ZnPSeS2 (space group C2/m), sheet, 1 layer by DFT (LDA) => electron affinity 4.21 eV
Sc4CNSe2 (space group P2/m, #10), V_C[0] center, 32-atom cell by hybrid DFT (HSE06) => density of states within about 0.4 eV of the Fermi level 0.277 states/eV per atom
Nb2RhAu2 (space group Immm, #71), Nb_Au[0] center, 35-atom cell by hybrid DFT (HSE06) => density of states within about 0.4 eV of the Fermi level 0.545 states/eV per atom
BaMg2AgGa (space group I4mm, #107) by vdW-DF2 (remark: doubtful: it includes the strain energy of another functional's geometry) => formation energy -0.31 eV per atom
Y2Rh3Si (space group P63/mmc, #194) by DFT-PBEsol => bulk modulus 157 GPa
NiAgCu2 (space group I4/mmm, #139), (100) face, 3.7 Å film by HISS => calculated band gap 0.00 eV
Sc4AlN5 (space group I4/m), Cd substituting for Sc, 1 in 12 by DFT (LDA) (remark: doubtful: it includes the strain energy of another functional's geometry) => substitution energy 6.79 eV
TeSe2, P_Se center in a sheet, 1 in 24 by DFT (LDA) (remark: doubtful) => work function 5.77 eV
MoW3Cr2Pd2N2 (space group Fmmm, #69) by MACE-MPA-0 (machine-learned potential) => transverse speed of sound in a polycrystal 2.817 km/s, elastic Debye temperature 399.4 K
Zn3AsBr2I (space group Pm, #6), V_Zn[0] center (next to 1 As, 1 Br and 2 I), 28-atom cell, from the pure elements by PET-MAD-S 1.6 (machine-learned potential) => formation energy 2.11 eV
SrPd2Si2, (100) surface slab, about 8 Å thick, with Cu for the outermost Pd by DFT-PBEsol => density of states within about 0.2 eV of the Fermi level 0.607 states/eV per atom
Rb2CoF4 (space group I4/mmm, #139), (001) face, 6.8 Å film by BLYP => magnetic moment 0.43 μB per atom
NaLuSe2 (space group R-3m) by AM05 => calculated band gap 1.86 eV
La3GeSe2 (space group Immm), neutral La interstitial, 30-atom cell by DFT (r2SCAN) => largest shift of a host atom 0.382 Å
Ir3Zn (space group I4/mmm, #139), Cd_Zn center, 1 in 8 by r²SCAN+SOC => substitution energy 1.28 eV
Sr3YZn4 (space group P4/mmm, #123) by DFT (r2SCAN) => density of states within about 0.2 eV of the Fermi level 0.683 states/eV per atom
Mo2SSe2Te (space group R3m, #160), Mo_Te[0] center, 24-atom cell by HISS (remark: doubtful) => calculated gap between filled and empty levels 0.000 eV, net spin moment of the cell 2 μB, largest spin moment on one atom 2.330 μB
rock salt titanium carbide, Ce_Ti center, 1 in 16 by DFT-PBEsol => density of states within about 0.4 eV of the Fermi level 0.203 states/eV per atom
ScAgTe2 (space group P-3m1, #164) by hybrid DFT (HSE06) => lattice constant a 4.203 Å, lattice constant c 6.934 Å
Ti2Pd2Ag (space group P4/mbm, #127), (100) face, 11.1 Å film by optB88-vdW => work function 4.10 eV
CeCrS3 (space group Pnma, #62), (010) face, 7.4 Å film by rVV10 (remark: doubtful: it includes the strain energy of another functional's geometry) => surface energy 0.98 J/m²
radium telluride, (110) surface slab, about 13 Å thick by DFT (r2SCAN) => ionization energy 3.89 eV
CeSb (space group Fm-3m), (001) surface, 15.7 Å film by DFT-PBEsol (remark: doubtful) => density of states within about 0.2 eV of the Fermi level 4.665 states/eV per atom, spin polarisation near the Fermi level 52.72 %, largest spin moment on one atom 0.781 μB
TiTaW4 (space group Cmmm, #65) by DFT-PBEsol => bulk modulus 257 GPa